Simulation summary

At the r²SCAN level, Sn replacing Ga adjacent to a N-site vacancy in wurtzite GaN (No. 186) (charge +2, atom: Ga with 3 N at 1.89 to 1.90 Å, 2.1 Å from the defect) (remark: the vacancy's electrons may be shared out unevenly) shows a QTAIM atomic charge of Ga in the ground state of 1.42 e and a change in Ga Bader charge relative to the perfect crystal of -0.19 e.

At the r2SCAN on r2SCAN+rVV10 geometries level, a surface Ga atom (bonded to 3 O, and to C of the adsorbate; 1.9 Å below the adsorbate-free surface's top heavy atom) beside intact adsorbed hexafluorobutadiene on bare a-InGaZnO4 (coverage 0.86 per nm²) (remark: one small patch, and a learned potential made the glass; a bond of the surface opens) shows a Q_Bader of Ga (ground state) of 1.66 e and a Bader atomic charge q(Ga) in the core-hole final state, hole charge counted of 1.99 e.

At the r²SCAN level, C replacing O adjacent to F replacing O in monoclinic Ga2O3 (charge +1, on the O site with 3 Ga at 1.84 to 1.94 Å, atom: Ga with 4 O at 1.93 to 2.24 Å, 1 C at 1.95 Å and 1 F at 2.26 Å, 2.0 Å from the defect) shows a QTAIM atomic charge of Ga in the ground state of 1.79 e and a change in Ga Bader charge relative to the perfect crystal of -0.21 e.

At the r2SCAN on r2SCAN+rVV10 geometries level, a Ga atom (bonded to 3 F, and to O of the surface) of intact adsorbed GaF3 on (101)-oriented α-cristobalite SiO2 with a single-silanol surface concentration of 4.9 × 10¹⁴ cm⁻² (coverage 0.61 per nm²) shows a Q_Bader of Ga (ground state) of 2.06 e, a Bader atomic charge q(Ga) in the core-hole final state, hole charge counted of 2.53 e and a change in adsorbate Bader electron population from the ground state to the core-hole state (overestimates electron transfer) of 0.17.